m-HfO2, vacancy-Ba pair (V_O–Ba_Hf), charge +1, spin 1/2, on the O site with 3 Hf at a mean 2.08 Å, about C1 symmetry, nucleus: Ba with 8 O at 2.40 to 3.35 Å, part of the defect, 2.42 Å from the atom with the most spin by HSE06 (remark: this charge is never the stable one; the isotropic part lacks core polarization) -> isotropic ¹³⁷Ba hyperfine coupling a 107 MHz, anisotropic ¹³⁷Ba hyperfine parameter b (A∥ = a + 2b) 41.8 MHz